[r2SCAN+rVV10] PdReCl6 (P-31c): magnetic moment per atom = 0.0 μB per atom